Computed values

2H-AlN, Pt dopant on an Al site (PtAl), net magnetization 1 μB (q = -2), 0 μB (q = -3) by DD-r2SCAN (remark: the carrier changes its orbital on the way; such barriers missed their lab check, and real ones can be far lower) => classical capture barrier from the configuration-coordinate curves (electron capture at charge -2) 0.38 eV, Marcus capture barrier (electron capture at charge -2) 0.15 eV